Within r2SCAN+rVV10, YRbSe2 (space group R-3m, no. 166) is found to have a number of 4p electrons per rubidium atom in filled states of 6.0, a rubidium 4p band centre (filled states only, valence band top at zero) of -10.48 eV, a number of 4d electrons per yttrium atom in filled states of 1.7, a number of 4p electrons per selenium atom in filled states of 4.9 and a selenium 4p band centre (filled states only, valence band top at zero) of -1.51 eV.

Within r2SCAN, Ni2RhPt3 (space group Cmmm) is found to have a number of 3d electrons per nickel atom in filled states of 8.7, an occupied Ni 3d band center relative to the Fermi level of -2.07 eV, a number of 4d electrons per rhodium atom in filled states of 8.2, an occupied Rh 4d band center relative to the Fermi level of -2.73 eV, a number of 5d electrons per platinum atom in filled states of 8.9 and an occupied Pt 5d band center relative to the Fermi level of -3.70 eV.

IrRhSb6 (space group C2/m, no. 12) was studied in r2SCAN+rVV10, where its number of 4d electrons per rhodium atom in filled states equals 8.4, its occupied Rh 4d band center relative to the Fermi level equals -3.44 eV, its number of 5d electrons per iridium atom in filled states equals 8.1, its occupied Ir 5d band center relative to the Fermi level equals -3.58 eV, its number of 5s electrons per antimony atom in filled states equals 1.7 and its occupied Sb 5s band center relative to the Fermi level equals -9.94 eV.

Within r2SCAN, Al3CuYGd2Si2 (space group Amm2, no. 38) is found to have a number of 3d electrons per copper atom in filled states of 9.7, an occupied Cu 3d band center relative to the Fermi level of -3.82 eV, a number of 3p electrons per aluminum atom in filled states of 2.2, an occupied Al 3p band center relative to the Fermi level of -3.36 eV, a number of 3p electrons per silicon atom in filled states of 2.9 and an occupied Si 3p band center relative to the Fermi level of -2.85 eV.

MgFePd4Ga2 (space group P4/mmm) was studied in r2SCAN, where its number of 4p electrons per gallium atom in filled states equals 2.5 and its occupied Ga 4p band center relative to the Fermi level equals -3.64 eV.

Pt2ThAc (space group R-3m, no. 166) was studied in r2SCAN, where its number of 6d electrons per actinium atom in filled states equals 2.1, its occupied Ac 6d band center relative to the Fermi level equals -3.03 eV, its number of 5f electrons per actinium atom in filled states equals 0.4, its occupied Ac 5f band center relative to the Fermi level equals -2.70 eV, its number of 6d electrons per thorium atom in filled states equals 2.5 and its occupied Th 6d band center relative to the Fermi level equals -3.40 eV.

Within r2SCAN+U, Mn3CoLa4O12 (space group P-1, no. 2) is found to have a number of 3d electrons per manganese atom in filled states of 4.9, an occupied Mn 3d band center relative to the Fermi level of -4.68 eV, a number of 2p electrons per oxygen atom in filled states of 4.9 and an occupied O 2p band center relative to the Fermi level of -3.98 eV.

Within r2SCAN, SnAg5Mg3 (space group P63/mcm, no. 193) is found to have a number of 4d electrons per silver atom in filled states of 9.9, an occupied Ag 4d band center relative to the Fermi level of -5.35 eV, a number of 5s electrons per tin atom in filled states of 1.6, an occupied Sn 5s band center relative to the Fermi level of -7.49 eV, a number of 5p electrons per tin atom in filled states of 3.5 and an occupied Sn 5p band center relative to the Fermi level of -3.66 eV.

Within r2SCAN+rVV10, SbS24I3 (space group R3m, no. 160) is found to have a number of 5s electrons per antimony atom in filled states of 1.9, an antimony 5s band centre (filled states only, valence band top at zero) of -8.37 eV, a number of 5p electrons per antimony atom in filled states of 2.5, a number of 3p electrons per sulfur atom in filled states of 4.1, a number of 5p electrons per iodine atom in filled states of 5.2 and an iodine 5p band centre (filled states only, valence band top at zero) of -1.60 eV.

Within r2SCAN+rVV10, C12H20N2O (space group P21, no. 4) is found to have a number of 2p electrons per carbon atom in filled states of 2.9, a carbon 2p band centre (filled states only, valence band top at zero) of -5.36 eV, a number of 1s electrons per hydrogen atom in filled states of 0.6, a hydrogen 1s band centre (filled states only, valence band top at zero) of -5.82 eV, a number of 2p electrons per oxygen atom in filled states of 4.8 and an oxygen 2p band centre (filled states only, valence band top at zero) of -4.30 eV.

BiPd3Sr2Sb4 (space group P-4m2, no. 115) was studied in r2SCAN+rVV10, where its number of 4d electrons per palladium atom in filled states equals 9.4, its occupied Pd 4d band center relative to the Fermi level equals -3.18 eV, its number of 6s electrons per bismuth atom in filled states equals 1.9, its occupied Bi 6s band center relative to the Fermi level equals -10.84 eV, its number of 6p electrons per bismuth atom in filled states equals 3.0 and its occupied Bi 6p band center relative to the Fermi level equals -3.93 eV.

ordered Li2AuIn0.5Al0.5 (space group P-4m2, no. 115) was studied in r2SCAN, where its number of 3p electrons per aluminum atom in filled states equals 2.8 and its occupied Al 3p band center relative to the Fermi level equals -2.64 eV.